Task: estimate the r²SCAN on HSE06 geometries result for H_{i} in ordered Hf0.5Zr0.5O2 [Pc, no. 7] (polar orthorhombic phase, Hf and Zr in alternate (001) planes, charge 0, spin 1/2, about C1 symmetry, nucleus: Hf with 7 O at 2.04 to 2.31 Å and 1 H at 2.41 Å, 3.37 Å from the atom with the most spin) (remark: hardly checked against measurements for such a metal; this charge is never the stable one; the isotropic part lacks core polarization).
Answer: isotropic hyperfine coupling constant of ¹⁷⁷Hf -13.4 MHz and axial part (A∥ − A_iso)/2 of the ¹⁷⁷Hf hyperfine tensor 0.95 MHz

Task: estimate the hybrid DFT (HSE06) result for the (Va_{O}–Va_{O}) defect complex in HfO2 [Pca21, no. 29] (charge -1, spin 1/2, on the O site with 4 Hf at a mean 2.18 Å and the O site with 4 Hf at a mean 2.18 Å, about C1 symmetry, nucleus: Hf with 7 O at 2.03 to 2.26 Å, 3.48 Å from the atom with the most spin) (remark: hardly checked against measurements for such a metal; this charge is never the stable one; the electron may be partly the host's own; the orbital term is left out, and may be large; the isotropic part lacks core polarization).
Answer: isotropic hyperfine coupling constant of ¹⁷⁷Hf 12.1 MHz and axial part (A∥ − A_iso)/2 of the ¹⁷⁷Hf hyperfine tensor -0.41 MHz

Q: What does r²SCAN on HSE06 geometries give for a vacancy of Si in HfSiO4 [I41/amd] (charge -2, spin 1, about C2 symmetry, nucleus: Hf with 8 O at 1.93 to 2.37 Å, 4.42 Å from the atom with the most spin, mean of 2 alike) (remark: this charge is never the stable one; the isotropic part lacks core polarization)?
A: The isotropic hyperfine coupling constant of ¹⁷⁷Hf is 4.62 MHz and the axial part (A∥ − A_iso)/2 of the ¹⁷⁷Hf hyperfine tensor is 0.56 MHz.

Task: estimate the PBEsol on HSE06 geometries result for Hf_{i} in Si (charge 0, spin 1, about C3v symmetry, nucleus: Hf with 10 Si at 2.47 to 2.82 Å, part of the defect and with the most spin) (remark: hardly checked against measurements for such a metal; the ground state is unsure; sensitive to the k-mesh; rough, as it's sensitive to the k-mesh; the orbital term is left out, and may be large; the isotropic part lacks core polarization).
Answer: isotropic hyperfine coupling constant of ¹⁷⁷Hf -1.95 MHz and axial part (A∥ − A_iso)/2 of the ¹⁷⁷Hf hyperfine tensor -1.54 MHz